bare Ru(0001) surface, reaction RuCpEt(CO)2 → Ru(C5H5)Et(CO)* + CO* (RuCpEt(CO)2 = dicarbonyl(cyclopentadienyl)(ethyl)ruthenium) at a full inhibitor layer of acetylacetone (enol) (bound by Hacac → C5H7O2* + ½ H2; 2.5 per nm²), less one molecule per cell,, supercell area of 1.57 nm²
functional: rev-vdW-DF2//r2SCAN+rVV10
remark: not checked against measurements
reaction energy before product desorption, relative to the separated reactants: -1.17 eV

Cl-covered Rh(111) (1.0 Cl atoms per nm² on the terrace), etch step *Rh + *Cl → RhCl(g) (the Rh is an adatom, and takes Cl from the terrace), cell area 0.99 nm²
functional: RPBE//r2SCAN+rVV10
remark: not checked against measurements; its electronic state is in doubt; r2SCAN+rVV10's magnetism here may be an artefact; the open-shell product is less sure
net reaction energy after product desorption: 2.97 eV
desorption energy of the gaseous reaction product: 3.08 eV

bare W(110), reaction Mo(NMe2)4 → C8H23MoN4* + H* (by C-H scission; Mo(NMe2)4 = tetrakis(dimethylamido)molybdenum) at a full inhibitor layer of aniline (bound by aniline → C6H6N* + ½ H2; 2.0 per nm²), 1.48 nm² cell
functional: rev-vdW-DF2//r2SCAN+rVV10
remark: not checked against measurements
reaction energy before product desorption, relative to the separated reactants: -1.02 eV

bare Mo(110) surface, reaction EtOH → C2H5O* + H* (by C-H scission; EtOH = ethanol), supercell area of 1.12 nm²
functional: RPBE//r2SCAN+rVV10
remark: not checked against measurements
reaction energy before product desorption, relative to the separated reactants: -0.38 eV

amorphous TiO2 with 4.1 OH per nm², reaction Ru(tmm)(CO)3 → Ru(tmm)(CO)2* + CO (Ru(tmm)(CO)3 = tricarbonyl(trimethylenemethane)ruthenium) at a full inhibitor layer of aniline (bound by aniline + OH* → C6H6N* + H2O; 2.7 per nm²), less one molecule per cell,, 1.46 nm² cell
functional: optB88-vdW//r2SCAN+rVV10
remark: not checked against measurements; one patch of a glass that a learned potential made
reaction energy before product desorption, relative to the separated reactants: -0.18 eV
overall reaction energy, separated reactants to separated products: 0.27 eV

SiHF$_{3}$(ads) → SiHF$_{2}$(ads) + F(ads) on the Ir(211) surface
functional: rev-vdW-DF2
remark: not checked against measurements
reaction energy with each species adsorbed separately: -0.06 eV

monoclinic ZrO$_{2}$(-111), hydroxylated (4.5 bridging OH per nm²), reaction [C4H9S]* + Hf(NMe2)4 → NMe2* + [C4H9S]Hf(NMe2)3 (Hf(NMe2)4 = tetrakis(dimethylamido)hafnium) at a full inhibitor layer of butanethiol (bound by BuSH + OH* → C4H9S* + H2O; 3.0 per nm²), supercell area of 1.33 nm²
functional: r2SCAN+rVV10
remark: not checked against measurements; in the adsorbed product the ligand only bridges to the surface
reaction energy before product desorption, relative to the separated reactants: -0.73 eV

amorphous SiO2 with 4.1 OH per nm², reaction O-H* + Si2H6 → O-SiH2(SiH3)* + H2, 1.45 nm² cell
functional: rev-vdW-DF2//r2SCAN+rVV10
remark: not checked against measurements; one patch of a glass that a learned potential made; the slab has a lower form
reaction energy before product desorption, relative to the separated reactants: -1.03 eV
overall reaction energy, separated reactants to separated products: -0.98 eV
reaction energy for desorption of the gaseous product: 0.04 eV